DFT results

formula & space group & case & method & remark & result \\
\hline
Li4Mg3Cd & R-3m & - & DFT (LDA) & - & average DOS within approximately ±0.4 eV of the Fermi level 0.370 states/eV per atom; G_VRH 19.18 GPa; polycrystalline Young's modulus (Hill) 47.97 GPa; elastic modulus C11 69.14 GPa; elastic modulus C12 16.30 GPa; elastic modulus C13 10.67 GPa \\
CoNiO₂ & R-3m & - & DFT (LDA) & - & average DOS within approximately ±0.4 eV of the Fermi level 0.701 states/eV per atom \\
InAlB₄N₃P₃ & Cm & - & DFT-r2SCAN & - & average DOS within approximately ±0.4 eV of the Fermi level 0.113 states/eV per atom \\
ordered Hf₀.₅Zr₀.₅CuSi₂ & P4mm & - & DFT-PBE & doubtful & average DOS within approximately ±0.4 eV of the Fermi level 0.348 states/eV per atom \\
ordered PbGe₀.₅Si₂.₅ & Cmm2 & - & r2SCAN+rVV10 & - & average DOS within approximately ±0.4 eV of the Fermi level 0.068 states/eV per atom \\
CrV₃O₈ & Cmmm & - & DFT-PBEsol & - & average DOS within approximately ±0.4 eV of the Fermi level 0.463 states/eV per atom; spin polarisation near the Fermi level 66.28 %; largest local spin magnetic moment μ_spin 1.997 Bohr magnetons \\
LaRh3B2 & P6/mmm & - & DFT-PBEsol & - & average DOS within approximately ±0.4 eV of the Fermi level 0.449 states/eV per atom \\
Co₈Mo₃Nb & P-4m2 & - & DFT-PBE & - & average DOS within approximately ±0.4 eV of the Fermi level 1.607 states/eV per atom; spin polarisation near the Fermi level -15.77 %; largest local spin magnetic moment μ_spin 0.723 Bohr magnetons; E_mix (ref. NbCo₂ and MoCo₂, both Fd-3m) 1.134 meV atom⁻¹ \\
ZrTiSi4 & F222 & Hf substituting for Zr, 1 in 6 & DFT-r2SCAN & - & average DOS within approximately ±0.4 eV of the Fermi level 0.339 states/eV per atom \\
Pt₃TeSe₅ & P3m1 & - & rVV10 & - & average DOS within approximately ±0.4 eV of the Fermi level 0.317 states/eV per atom \\
Mo₄Zr₄S₁₅Br & P3m1 & - & revPBE & doubtful & average DOS within approximately ±0.4 eV of the Fermi level 0.266 states/eV per atom \\
HoY₃N₄ & Pm-3m & - & DFT-PBE & - & average DOS within approximately ±0.4 eV of the Fermi level 1.132 states/eV per atom; spin polarisation near the Fermi level -97.01 %; largest local spin magnetic moment μ_spin 3.862 Bohr magnetons \\
Al3N2As & Imm2 & neutral As vacancy, 30-atom cell & DFT-PBE & - & average DOS within approximately ±0.4 eV of the Fermi level 0.108 states/eV per atom \\
Pu2C3-type La₂C₃ & - & neutral missing La atom (V_La), 40-atom supercell & DFT-r2SCAN & - & average DOS within approximately ±0.4 eV of the Fermi level 0.457 states/eV per atom \\
ordered TaMoS₀.₅Se₃.₅ & P3m1 & - & optB88-vdW & - & average DOS within approximately ±0.4 eV of the Fermi level 0.382 states/eV per atom \\
ordered Ta₀.₅Nb₀.₅N & P-6 & neutral missing Ta atom (V_Ta) (3-fold site), 36-atom supercell & DFT-PBEsol & - & average DOS within approximately ±0.4 eV of the Fermi level 0.217 states/eV per atom \\
Ti2AlC MAX phase & P63/mmc & Mn substituting for Ti, 1 in 16 & DFT-PBE & - & average DOS within approximately ±0.4 eV of the Fermi level 0.432 states/eV per atom; spin polarisation near the Fermi level 8.55 %; total spin moment per cell 1.719 Bohr magnetons; largest local spin magnetic moment μ_spin 1.746 Bohr magnetons \\
ordered W₀.₅Mo₀.₅C & Pmm2 & - & DFT (LDA) & - & average DOS within approximately ±0.4 eV of the Fermi level 0.192 states/eV per atom \\
NbW₂C₃ & Cm & - & DFT-PBEsol & - & average DOS within approximately ±0.4 eV of the Fermi level 0.373 states/eV per atom \\
AlTaHfC & P-3m1 & neutral Al-on-Ta antisite (Al_Ta), 32-atom supercell & TPSS & - & average DOS within approximately ±0.4 eV of the Fermi level 0.335 states/eV per atom \\
Hf₃SSe₂Te₃ & - & neutral missing Te atom (V_Te) (site 2 of 3) in a sheet, 27-atom supercell & DFT-PBE & doubtful & average DOS within approximately ±0.4 eV of the Fermi level 0.340 states/eV per atom \\
SnSi₄C₃Ge₂ & R3m & As replacing Ge (As_Ge) (site 1 of 2), site fraction 1/8 & GFN1-xTB (tight binding) & - & average DOS within approximately ±0.4 eV of the Fermi level 0.104 states/eV per atom \\
TiGeS₂Se₂ & - & two-dimensional (2D) nanosheet & RPBE & - & average DOS within approximately ±0.4 eV of the Fermi level 0.206 states/eV per atom \\
SnGe₂ & P-3m1 & B replacing Ge (B_Ge) (next to 4 Ge), site fraction 1/16 & PBE+D3(BJ) & - & average DOS within approximately ±0.4 eV of the Fermi level 0.137 states/eV per atom \\
NbSSe & - & two-dimensional (2D) nanosheet & GFN1-xTB (tight binding) & doubtful: the average over energy may be far from the value at the Fermi level itself, and can even change the other way & average DOS within approximately ±0.4 eV of the Fermi level 0.974 states/eV per atom \\
PbAgLaSb & P4/nmm & Au replacing Ag (Au_Ag), site fraction 1/8 & WC & - & average DOS within approximately ±0.4 eV of the Fermi level 0.562 states/eV per atom \\
SnTi₂ZrS₈ & C2/m & Cl replacing S (Cl_S) (site 4 of 4), 6.25% Cl doping & PBE+D3(BJ) & - & average DOS within approximately ±0.4 eV of the Fermi level 0.192 states/eV per atom \\
L12 Ni3Fe & Pm-3m & Cu substituting for Fe, 1 in 8 & RPBE & - & average DOS within approximately ±0.4 eV of the Fermi level 0.813 states/eV per atom; spin polarisation near the Fermi level -57.89 %; largest local spin magnetic moment μ_spin 2.983 Bohr magnetons \\
B1 NbC & - & Cl replacing C (Cl_C), 6.25% Cl doping & DFT (LDA) & - & average DOS within approximately ±0.4 eV of the Fermi level 0.335 states/eV per atom \\
Ti3CoNi2GeSi2 & Pm & - & DFT-PBE & - & average DOS within approximately ±0.4 eV of the Fermi level 0.769 states/eV per atom; E_mix (ref. Ti₃Co₃GeSi₂ and Ti₃Ni₃GeSi₂, both P-6) 4.001 meV atom⁻¹ \\
C40 NbGe₂ & - & - & DFT-PBE & - & average DOS within approximately ±0.4 eV of the Fermi level 0.368 states/eV per atom \\
Co₁₂IrFe & R-3 & - & DFT (LDA) & - & average DOS within approximately ±0.4 eV of the Fermi level 1.421 states/eV per atom; spin polarisation near the Fermi level -24.90 %; largest local spin magnetic moment μ_spin 2.428 Bohr magnetons \\